Simulation summary

According to LDA, Br incorporated on the Te sublattice (Br_Te) (6-fold site) in O9Te4 (R-3) (sublattice concentration 1/8) (remark: doubtful: the moment doesn't fit the electron count, so bands are partly filled on this k-mesh) has a M_tot per cell of 0.706 μ_B and a max. atomic spin moment ms of 0.094 μ_B. According to PET-OMat-S (machine-learned potential), a neutral interstitial Cu atom (Cu_i) in K2Te5 (C2/m) (28-atom supercell, K-rich conditions) has a defect formation enthalpy ΔHf of 0.40 eV. According to r2SCAN, the (100) surface of Ra2MgF6 (I4/mmm) (8.2 Å film) has an E_vac − E_VBM of 7.42 eV. According to r2SCAN, a neutral Ni vacancy (V_Ni) in CuNiZnZr (F-43m) (periodic cell with 32 atoms) has a mean outward displacement of first-shell atoms from the defect site of -0.009 angstrom and a max. displacement of host atoms of 0.063 angstrom. At the r2SCAN level, a sheet of SrGe2As2 (R-3m) (1 layer) (remark: doubtful: it includes the strain energy of another functional's geometry) shows a formation energy from the elements of -0.38 eV atom⁻¹. According to PBEsol, Pb4S2SeTe (Cmmm) has a formation energy from the elements of -0.46 eV atom⁻¹. At the PET-OMat-S (machine-learned potential) level, Fe incorporated on the Ir sublattice (Fe_Ir) in CoGeIrMn (F-43m) (sublattice concentration 1/8) shows a substitution energy of 0.13 eV. At the PBEsol level, the (11-20) surface of Y2NiAs2 (P63/mmc) (4.0 Å film) shows a calculated smallest valence-to-conduction band gap at the same k-point of 0.382 eV. At the r2SCAN level, the (100) face of I5Na4Tl (Immm) (9.1-Å-thick slab) shows a surface energy σ of 0.21 J m-2. According to PBEsol, Ge incorporated on the C sublattice (Ge_C) (next to 6 Hf) in C5Hf2Nb2W (R3m) (sublattice concentration 1/20) has a substitution energy of 3.95 eV. According to r2SCAN+D3(BJ), O substituting for N in a sheet of HfNAt (1 in 8) (remark: doubtful) has a work function of 3.13 eV. At the LDA level, AsRhZr (Pnma) (remark: doubtful: it includes the strain energy of another functional's geometry) shows a formation energy from the elements of -1.12 eV atom⁻¹. At the r2SCAN-L level, C15 NbCr2 (Fd-3m) shows a DOS near EF (about ±0.4 eV) of 1.122 states/eV per atom. According to LDA, AuGe2Zr2 (P4/mbm) has an elastic tensor component C33 of 213.5 GPa, an elastic tensor component C44 of 111.8 GPa, a polycrystalline Poisson's ratio ν (Hill average) of 0.301, a longitudinal wave speed cL in a polycrystal of 4.956 km s⁻¹, a transverse elastic wave velocity in the polycrystal of 2.645 km s⁻¹ and a Debye temperature ΘD from the average sound velocity of 338.6 K. At the optPBE-vdW level, a slab model of the (10-10) surface of Cr2Ti (with a thickness of about 8 Å) shows a DOS near EF (about ±0.2 eV) of 1.155 states/eV per atom. According to HSE03, a (0001) film of Mn2Bi3 (about 9 Å thick) has a magnetic moment per atom of 1.57 μB per atom.